First-principles data

Compound  Symmetry  Case  Method  Result
Sc5Te8  C2/m  -  r2SCAN+rVV10  elongation ratio of the Wulff shape 1.11; equilibrium crystal shape (ECS) flatness 1.029; surface area fraction of the dominant form on the equilibrium crystal shape 43 %; average surface energy γ_avg of the Wulff particle 0.54 J/m^2; formation energy at a particle size of 5 nm -1.225 eV per atom; sphericity of the equilibrium crystal shape 0.92
wollastonite (calcium metasilicate)  P-1  -  HSE  theoretical minimum direct band gap 6.83 eV
Ba2Ru3O8  C2/m  -  HSE  theoretical band-gap energy 1.93 eV
stillwellite-type BaBAsO5  -  -  HSE  theoretical band-gap energy 5.82 eV
Na2Sr6Ni  Fm-3m  (111) surface  the study of adsorption in HSE06+D4 (starting from r2SCAN's structures)  energy of adsorption of hydrogen from D4-corrected HSE06 -0.84 eV; E_ads of CO (HSE06+D4) -1.32 eV; E_ads(H) − E_ads(CO) (HSE06+D4) 0.48 eV
V6OsSi(321) surface  Pm-3  -  r²SCAN  electron work function 3.99 eV
gamma-calcium orthogermanate  -  -  HSE  theoretical band-gap energy 5.45 eV
chalcopyrite CdSnSb2  -  Co interstitial (Co_i)  the study of a defect (r2SCAN+rVV10, against HSE06's band edges)  energy of formation of the defect with the Fermi energy at the gap centre, in the growth limit that favours it 2.15 eV; ΔE_f of the interstitial (E_F at mid-gap, μ of the pure element) 1.69 eV